Computed values

Within DFT (PBE), a sheet of SbNbS₄ (space group #10) (thickness 1 layer) (remark: doubtful) is found to have a work function of 5.65 eV.